Simulation summary

- amorphous InGaZnO4, O atom (bonded to 2 In and 2 Zn; 3.28 Å from the defect) at an O vacancy holding one H (charge +1; as H on metal; the missing O was bonded to 1 In and 3 Zn; nearest metals Zn at 1.9 Å, Zn at 2.0 Å, In at 2.0 Å, Zn at 2.8 Å and Zn at 3.3 Å): DFT (r2SCAN) (remark: such values missed their lab check; a learned potential made the glass; includes a lasting rearrangement of the glass) ¹⁷O quadrupole coupling C_Q (eQV_zz/h) 2.30 MHz, η (EFG) 0.85